First-principles data

Hg2Zn3CdSe6 in P1 by PBEsol -> bulk modulus 58 GPa